the gas-phase dissociative electron attachment e⁻ + Ga(OAc)3 → Ga(OAc)2⁻ (rearranged) + OAc by PBE0-D3(BJ)//ωB97X-D3(BJ) (remark: not checked against measurements) => thermochemical reaction threshold ΔE(0 K) 2.10 eV
amorphous In-Zn-O with In:Zn = 1:3, O atom (neighbours Zn at 1.94 Å (which has 4 O), Zn at 1.98 Å (4 O), Zn at 1.99 Å (5 O), Zn at 2.15 Å (4 O); 3.55 Å from the defect) at an O vacancy (charge 0; the missing O was bonded to 4 Zn; nearest metals Zn at 1.5 Å, Zn at 1.9 Å, Zn at 2.2 Å, Zn at 2.3 Å and Zn at 3.3 Å) by r2SCAN with half a core hole (remark: such values missed their lab check; a learned potential made the glass; includes a lasting rearrangement of the glass) => shift in the O K-edge absorption threshold with respect to the same atom without the defect -0.16 eV, change in oxygen K-edge X-ray absorption centroid energy from that of the same atom without the defect 0.01 eV
AlO_ads → Al_ads + O_ads on the (110) surface of molybdenum by harmonic transition-state theory on optB88-vdW//rev-vdW-DF2 (remark: the same calculation in rev-vdW-DF2 missed its lab check on barriers; the saddle has no imaginary mode on a rigid slab) => decadic logarithm of the forward rate coefficient in s⁻¹ at 200 °C 10.6, decadic logarithm of the forward rate coefficient in s⁻¹ at 300 °C 11.0, decadic logarithm of the forward rate coefficient in s⁻¹ at 400 °C 11.2, log10 of the site-normalized backward rate constant in s⁻¹ at unit coverages, 300 °C 8.8
gas-phase dissociative ionization e⁻ + InMe3(SMe2) → InMe2(SMe2) + CH3⁺ + 2 e⁻ by B2GP-PLYP-D3(BJ)//ωB97X-D3(BJ) (remark: not checked against measurements) => thermochemical reaction threshold ΔE(0 K) 12.54 eV
beta-Si3N4 in P6_3/m, #176, germanium atom occupying a silicon lattice site (Ge_Si), q = -2, Ge relaxed into a vacancy–Ge_i-like complex, phonon–electron scattering omitted, n_def = 1 × 10^20 cm^-3 by r2SCAN + T-matrix and Boltzmann transport (remark: this method missed its lab check on dopants that give free carriers; the defect's scattering is probably a little low; may not be converged in the phonon mesh; this method makes the pure crystal's conductivity far too high) => phonon thermal conductivity normal to the c-axis at 300 K 63.8 W/mK, phonon thermal conductivity parallel to the c-axis at T = 300 K 111 W/mK
amorphous InGaZnO4 quenched at 270 K/ps, In atom (bonded to 5 O; to 4 O without the defect; 3.96 Å from the defect) at an O vacancy (charge +2; the missing O was bonded to 1 In and 3 Zn; nearest metals Zn at 1.9 Å, Zn at 2.1 Å, In at 2.6 Å, Zn at 2.9 Å and Ga at 3.3 Å) by r2SCAN (remark: not checked against measurements; a learned potential made the glass; includes a lasting rearrangement of the glass; without the cell's charged background, about 0.2 eV higher per unit of positive charge; with the core hole its sign may differ) => In 1s binding energy shift in the initial-state approximation, relative to the In mean in the pristine film 0.33 eV, initial-state contribution to the In 1s binding energy shift, referenced to the same atom with no defect present 0.13 eV
loss of F⁻ from SF6 on gas-phase electron attachment to leave neutral SF5 by CCSD(T)//ωB97X-D3(BJ) (remark: not checked against measurements) => thermochemical reaction threshold ΔE(0 K) 1.14 eV
tetragonal CaZn2Ge2 in I4/mmm, #139, DFT-r2SCAN optimised crystal structure by LAK + Boltzmann transport with a constant mean free path (remark: not checked against measurements) => Δρ⊥/ρ0 (orbital, averaged over three axes, Bλ = 100 T·nm) 3.2 %, Δρ⊥/ρ0 (orbital, averaged over three axes, Bλ = 1000 T·nm) 77 %, orbital contribution to the longitudinal magnetoresistance at Bλ = 100 T nm, averaged over x, y and z 1.5 %, orbital contribution to the longitudinal magnetoresistance at Bλ = 1000 T nm, averaged over x, y and z 18 %
reaction WCp2* → W(cyclo[CCHCHCHCH])(Cp)* + H* on W(110) by r2SCAN+rVV10//rev-vdW-DF2 (remark: the same calculation in rev-vdW-DF2 missed its lab check) => forward activation barrier from the adsorbed reactant 0.35 eV
reaction Ti(CH2)* → Ti* + CH2* on Si-terminated TiSi(210) (axes b < c < a) by rev-vdW-DF2 (remark: this method missed its lab check) => forward activation barrier from the adsorbed reactant 0.59 eV
wurtzite Al0.67Sc0.33N(0001) sandwiched between short-circuited B-terminated TiB2(0001) electrodes, 8-cation-plane alloy film, zigzag-chain minority-cation order, AlB2-type TiB2 strained to match, abrupt contacts, single-domain state by RPBE on r2SCAN+rVV10 geometries (remark: the same calculation in HSE06 missed its lab check; the electrode is strained by up to 6.8%; an electrode reconstructed) => electron Schottky barrier height with polarization pointing away from the interface 1.15 eV, Φn (P pointing toward the interface) 2.48 eV, Schottky barrier for holes ΦBp (P away from the contact) 2.01 eV, φBp at the interface where P points from the film into the electrode 0.68 eV
bromellite (BeO), interstitial hydrogen (H_i), charge -1, atom: Be with 4 O at 1.58 to 1.67 Å, 3.2 Å from the defect by HSE06 ΔSCF on r2SCAN geometries (remark: such values missed their lab check, which had only other elements) => Be 1s binding energy shift with respect to the pristine bulk -0.75 eV
Ta_Ti point defect 1.3 Å beneath the Al-terminated (110) surface of γ-TiAl, hkl relative to the axes of the 4-atom unit cell by rev-vdW-DF2 (remark: this method missed its lab check on pure metals) => ΔE_sub (Ta from Ta(s), Ti to Ti(s)) 0.41 eV, impurity segregation energy, E(this site) − E(same site type 4.2 Å deep) 0.09 eV
gas-phase reaction ZnH2 + H2O → ZnH(OH) + H2 by transition-state theory on PBE0-D3(BJ) (remark: not checked against measurements; the barrier from the reactants' complex may be much higher) => common logarithm of the pseudo-unimolecular rate constant in s⁻¹ at 200 °C with the co-reactant at 100 Pa -2.7, common logarithm of the pseudo-unimolecular rate constant in s⁻¹ at 300 °C with the co-reactant at 100 Pa -1.5, common logarithm of the pseudo-unimolecular rate constant in s⁻¹ at 400 °C with the co-reactant at 100 Pa -0.6
Mo-site Si in free-standing 2H-MoS2 single layer by r2SCAN+rVV10 with spin–orbit coupling (remark: such values missed their lab check) => (+/0) defect level above the top of the valence band -0.11 eV, (+/0) defect level below the bottom of the conduction band 1.84 eV, vacuum-aligned ε(+1/0) -6.23 eV, (0/-) defect level above the top of the valence band 1.01 eV, (0/-) defect level below the bottom of the conduction band 0.72 eV, vacuum-aligned ε(0/-1) -5.11 eV
free-standing HfO2 slab (parent phase: monoclinic P21/c, orientation: (-111), cation layers: 5), after adsorption of 4 HF per 44 Å² on each of the two surfaces by one-shot HSE06 on r2SCAN+rVV10 orbitals and geometries (remark: not checked against measurements; sensitive to the arrangement of H) => ionisation energy minus that of the adsorbate-free film (taken from the bulk valence band edge, mean of both sides) -0.63 eV
the reaction N(CH3)2* + NH3* → HN(CH3)2* + NH2* on Mo/N-terminated β-Mo2N(001) by optB88-vdW//rev-vdW-DF2 (remark: the same calculation in rev-vdW-DF2 missed its lab check; the program warned about an electronic state) => E_act vs. separately adsorbed reactants 0.16 eV
amorphous SiO2 film surface with an areal OH density of 4.1/nm², reaction O-H* + MoO2Cl2 → O-MoO2Cl* + HCl at a full inhibitor layer of benzotriazole (bound by benzotriazole + OH* → C6H4N3* + H2O; 2.1 per nm²), lateral cell area: 1.45 nm² by r2SCAN+rVV10 (remark: one patch of a glass that a learned potential made; the slab has a lower form) => Bader charge on the reacting Mo atom in the transition state 2.57 e, Bader charge on the reacting Cl atom in the transition state -0.55 e
a-Al2O3 on bixbyite-type In2O3(001), O atom (bonded to 3 Al at 1.79 to 1.82 Å; 4.6 Å into the amorphous Al2O3 from the interface) in a stack by HSE06 (remark: one small model of the interface) => IAO partial charge on O in the ground state -0.91 e
Si-I, divacancy (V_Si–V_Si), net magnetization 0 μB (q = 0), 1 μB (q = -1) by r2SCAN (remark: may be a broken-symmetry spin state; the spin is unsure; such values missed their lab check) => Franck–Condon shift dFC in charge state 0, from the geometry of charge state -1 0.15 eV, Huang–Rhys S of the final charge state 0 after a vertical transition at the geometry of charge state -1 12, 1D effective phonon energy ħΩ, charge 0, 0/-1 CCD 13 meV, Franck–Condon shift dFC in charge state -1, from the geometry of charge state 0 0.14 eV, Huang–Rhys S of the final charge state -1 after a vertical transition at the geometry of charge state 0 12, 1D effective phonon energy ħΩ, charge -1, 0/-1 CCD 12 meV
free-standing Hf0.5Zr0.5O2 slab (parent phase: polar orthorhombic Pca21, orientation: (111), cation layers: 5), polar axis: c, ordering: alternate Hf and Zr planes, cell area: 45 Å², adsorbed per face: 3 H2O/cell, positive-to-negative face transfer: 1 H⁺/cell by one-shot HSE06 on r2SCAN+rVV10 orbitals and geometries (remark: not checked against measurements; sensitive to the arrangement of H) => ionisation energy minus that of the adsorbate-free film (taken from the bulk valence band edge, mean of both sides) -0.73 eV
copper (100) surface, bare before adsorption, with 7.9 × 10¹⁴ O atoms/cm² adsorbed, lateral cell area of 1.01 nm² by r2SCAN+rVV10 (remark: from a provisional projection) => mean ICOHP for O-Cu pairs where the added O binds to 4 Cu -2.16 eV, avg. O-Cu bond order from ICOBI, added O on 4 Cu 0.27
cubic Rh in Fm-3m, #225, [010] step on the (100) surface, Rh atom coordinated by 6 atoms within 3.20 Å, non-reconstructed (501) vicinal with single-height steps separating terraces of width 9.4 Å by PBEsol => atomic shift from the bulk-truncated position perpendicular to the vicinal plane (positive toward the vacuum) -0.14 Å, mean bond strain with respect to the bulk crystal -2.7 %, centre of gravity of the occupied d states referenced to the Fermi energy -2.17 eV
anatase TiO2:Y,H (1 Y replacing Ti, 1 interstitial H, 8-formula-unit cell), most stable of the configurations tested, unstressed, P1 space group, axes in the ideal anatase setting with a ≤ b by PBEsol (remark: not checked against measurements) => a-axis lattice constant 3.766 Å, lattice parameter b 3.800 Å, c-axis lattice constant 10.081 Å, volume per f.u. 36.06 Å^3, largest deviation of α, β or γ from 90° 0.7 deg
combined attack of HF and H3O⁺ on a Si(OH)3-OSiH3 cluster representing SiO2 with Si–O bond rupture in aqueous medium, associative reaction path, 1 M etchant as a preformed complex, 3 added explicit waters by ωB97M-V/C-PCM//B3LYP-D4 (remark: this method missed its lab check) => ΔG of the reactant complex vs. separated reactants (25 °C) 28.6 kJ mol⁻¹, G_rel of the Si–F bond-forming, H-transfer transition state TS1 (25 °C, zero at separated reactants) 73.5 kJ mol⁻¹, free energy of intermediate 1 (adduct) at 25 °C with respect to the separated reactants 50.9 kJ mol⁻¹, Gibbs free energy of the second transition state (H transfer) relative to the separated reactants at 25 °C 51.8 kJ mol⁻¹, G_rel of intermediate 2 (adduct, 25 °C, reference: reactants at infinite separation) 36.7 kJ mol⁻¹, TS3 free energy vs. free reactants (Si-O bond rupture, 25 °C) 38.4 kJ mol⁻¹
one adsorbed aluminum atom at a step with a triangular microfacet (B type) on the (0001) surface of cobalt by transition-state theory on RPBE (remark: the same calculation in r2SCAN+rVV10 missed its lab check on barriers) => hopping rate per path along the step edge, at its foot, at 25 °C 1.7e+09 s⁻¹, hopping rate per path along the step edge, at its foot, at 100 °C 7.7e+09 s⁻¹, hopping rate per path along the step edge, at its foot, at 250 °C 4.4e+10 s⁻¹, hopping rate per path along the step edge, at its foot, at 400 °C 1.1e+11 s⁻¹
monoclinic ZrO2 in P2_1/c, #14, complex of a nitrogen atom occupying an oxygen lattice site and interstitial hydrogen (N_O–H_i), charge -1, spin 1/2, on the O site with 3 Zr at a mean 2.09 Å, about C1 symmetry, nucleus: Zr with 7 O at 2.03 to 2.28 Å, 3.35 Å from the atom with the most spin by DD-PBE0 on HSE06 geometries (remark: not checked against measurements; this charge is never the stable one) => ⁹¹Zr quadrupole coupling constant CQ -22.2 MHz
C54 TiSi2, manganese atom occupying a titanium lattice site (Mn_Ti) by PBEsol (remark: not checked against measurements) => algebraically smallest eigenvalue of Pij, the elastic dipole tensor (positive if the crystal expands) -8.4 eV, median of the three elastic dipole tensor eigenvalues (positive when the crystal tends to expand) -8.4 eV, largest principal value of the elastic dipole tensor (positive for lattice expansion) -7.3 eV
gas-phase dissociative electron attachment e⁻ + MoCl2(PMe3) → MoCl(PMe3) + Cl⁻ by r2SCAN-D4//ωB97X-D3(BJ) (remark: not checked against measurements) => thermochemical reaction threshold ΔE(0 K) 0.49 eV
complex of Ga(C2H5)(CH3)2 with Al(C2H5)2(CH3) formed when Ga(CH3)3 and Al(C2H5)3 exchange ligands in the gas phase, singlet state by PBE0-D3(BJ)//ωB97X-D3(BJ) (remark: not checked against measurements) => enthalpy relative to the separated reactants at 298 K -72.9 kJ mol⁻¹
amorphous Al2O3 film surface with an areal OH density of 7.2/nm², reaction O-[C3H9Si]* + MoCl5 → O-MoCl4* + [C3H9Si]Cl at a full inhibitor layer of (dimethylamino)trimethylsilane (bound by SiMe3(NMe2) + H* → SiC3H9* + C2H7N; 2.7 per nm²), lateral cell area: 1.11 nm² by r2SCAN+rVV10 (remark: one patch of a glass that a learned potential made; the slab has a lower form) => Bader charge on the reacting O atom in the transition state -1.28 e, Bader charge on the reacting Si atom in the transition state 2.87 e, Bader charge on the reacting Mo atom in the transition state 2.21 e, Bader charge on the reacting Cl atom in the transition state -0.60 e
reaction Ni(iPr-dad)2(g) + 2 SiH4(g) → NiSi2(s) + iPr-dad(g) + CH3CHCH2(g) + CH2CCH2(g) + 2 HCN(g) + 6 H2(g), iPr-dad: 1,4-diisopropyl-1,4-diazabutadiene by r2SCAN+rVV10//rev-vdW-DF2 (remark: this method missed its lab check, putting depositions too far uphill) => reaction energy without zero-point or thermal corrections 5.63 eV, free energy of reaction, ΔGr, at 200 °C and a partial pressure of 1 bar for each gas -0.96 eV, free energy of reaction, ΔGr, at 300 °C and a partial pressure of 1 bar for each gas -2.14 eV, free energy of reaction, ΔGr, at 400 °C and a partial pressure of 1 bar for each gas -3.32 eV